Computed values

Q: What does HSE06 give for tetragonal Al2 P1 Sb1 (space group I$\bar{4}$2d, tetragonal)?
A: The computed minimum direct band gap is 1.806 eV and the directionally averaged hole effective mass (harmonic mean) is 0.334 mₑ.

Q: What does r2SCAN give for tetragonal Al2 Cu1 Ir4 Mn1 (space group P4/mmm, tetragonal) (in the MnIr$_4$CuGa$_2$ lattice) (remark: doubtful)?
A: The magnetization M is 0.00 μB per atom.

Task: estimate the r2SCAN result for trigonal Cd2 Pb1 Se2 Te1 (space group P3m1, trigonal).
Answer: density 7.431 g/cm^3, average distance from each atom to its closest neighbor 2.930 Å, unit cell dimension a 4.221 Å, c-axis lattice parameter 10.39 Å and average of the 6 shortest interatomic distances from the Cd site 2.923 Å

Q: What does rVV10 give for triclinic C$_6$H$_4$ClN$_3$ (space group P$\bar{1}$, triclinic) (at p = 1 GPa) (remark: doubtful)?
A: The directionally averaged hole effective mass (harmonic mean) is 4.291 mₑ.

Q: What does HSE06 give for IrBi2 (space group C2/m)?
A: The volume per atom is 26.0 Å3/atom.

Task: estimate the vdW-DF3-opt2 result for orthorhombic Mg1 O1 Sc3 (space group Cmmm, orthorhombic).
Answer: computed band gap 0.00 eV

Task: estimate the WC result for tetragonal Ca1 In2 Sb1 (space group P4/mmm, tetragonal) (in the CaIn$_2$Bi lattice) (remark: doubtful).
Answer: avg. Fermi velocity v$_F$ 7.146 10⁵ m/s

Task: estimate the vdW-DF-C09 result for NbMoTe4 (space group Amm2) (+1.6% uniaxial strain along [100]).
Answer: computed band gap 0.00 eV

Task: estimate the GFN1-xTB (tight binding) result for tetragonal O5 Ti4 (space group I4/m, tetragonal).
Answer: computed band gap 0.00 eV

Task: estimate the r2SCAN result for rhombohedral H1 Na1 O1 (space group R3m, rhombohedral).
Answer: computed minimum direct band gap 4.390 eV

Task: estimate the HSE06 result for tetragonal As2 Ge1 Mg1 (space group I$\bar{4}$2d, tetragonal).
Answer: unit cell dimension a 5.955 Å, c-axis lattice parameter 11.11 Å, density 4.162 g/cm^3, average distance from each atom to its closest neighbor 2.480 Å, min. Mg–1NN distance 2.614 Å and longest center-to-vertex distance in the Mg coordination polyhedron 2.614 Å

Q: What does PET-MAD-S 1.6+D3(BJ) (machine-learned potential) give for tetragonal Lu1 O4 Sb1 (space group I4$_1$/amd, tetragonal)?
A: The bulk modulus B$_0$ is 140 GPa.

Q: What does r2SCAN give for tetragonal Au1 In1 Ni2 (space group P4$_2$/mmc, tetragonal)?
A: The enthalpy of formation is -0.05 eV per atom.

Task: estimate the rVV10 result for monoclinic C$_{10}$H$_{24}$N$_2$NiO$_6$ (space group C2, monoclinic) (remark: without LO-TO splitting).
Answer: maximum zone-center phonon frequency (no LO-TO splitting) 3376 1/cm

Task: estimate the SevenNet-0 (machine-learned potential) result for tetragonal Cu4 Ge1 La2 Sb3 (space group P$\bar{4}$m2, tetragonal).
Answer: volume per atom 21.1 Å3/atom

Task: estimate the rVV10 result for monoclinic Hf1 Se2 Sn1 Te2 (space group Cm, monoclinic).
Answer: enthalpy of formation -0.58 eV per atom

Task: estimate the EAM (force field) result for monoclinic Au7 Co3 (space group C2/m, monoclinic).
Answer: Hill-averaged shear modulus G$_H$ 42.43 GPa, Young's modulus (Voigt–Reuss–Hill average) 118.0 GPa, Voigt-Reuss-Hill Poisson ratio ν$_{VRH}$ 0.390, polycrystalline longitudinal sound velocity 3.728 km/s, aggregate shear-wave velocity V$_S$ 1.581 km/s and elastic Debye temperature θ$_D$ 214.7 K

Task: estimate the PET-OMat-S (machine-learned potential) result for Ta3Pd (space group Cmmm).
Answer: Hill-averaged shear modulus G$_H$ 58.46 GPa, Young's modulus (Voigt–Reuss–Hill average) 159.3 GPa, Voigt-Reuss-Hill Poisson ratio ν$_{VRH}$ 0.362, polycrystalline longitudinal sound velocity 4.178 km/s, aggregate shear-wave velocity V$_S$ 1.942 km/s and elastic Debye temperature θ$_D$ 251.3 K

Q: What does r²SCAN+rVV10 give for monoclinic C$_{10}$H$_{10}$At$_2$N$_2$Pd (space group C2/m, monoclinic)?
A: The volume per atom is 13.1 Å3/atom.

Task: estimate the r2SCAN result for monoclinic I1 Pb1 Sb1 Se2 (space group C2/m, monoclinic) (at p = 3 GPa).
Answer: volume per atom 30.6 Å3/atom

Q: What does optB86b-vdW give for trigonal S3 Se1 V1 W1 (space group P3m1, trigonal)?
A: The density of states within about 0.4 eV of the Fermi energy is 0.303 states/eV per atom, the spin polarization near the Fermi level is -23.41 % and the maximum spin magnetic moment on a single atom is 0.742 μ_B.

Task: estimate the LDA+U result for tetragonal I1 Nd1 O1 (space group P4/nmm, tetragonal).
Answer: magnetization M 0.33 μB per atom

Task: estimate the HSE06 result for monoclinic Ag3 K1 O6 Rb2 (space group C2/m, monoclinic) (ordering with C2/m symmetry, 67% of pairs unlike).
Answer: density 5.063 g/cm^3, average distance from each atom to its closest neighbor 2.228 Å, unit cell dimension a 9.714 Å, lattice constant b 12.00 Å, c-axis lattice parameter 8.195 Å and cell angle beta (conventional cell) 120.1 deg

Task: estimate the SevenNet-l3i5 (machine-learned potential) result for trigonal S3 Se5 Sn2 W2 (space group P3m1, trigonal) (remark: doubtful: it includes the strain energy of another functional's geometry).
Answer: enthalpy of formation -0.28 eV per atom